Computed values

Sr3C6Se2I2 in P-3m1, no. 164 by r²SCAN+rVV10 => volume 22.9 Å³/atom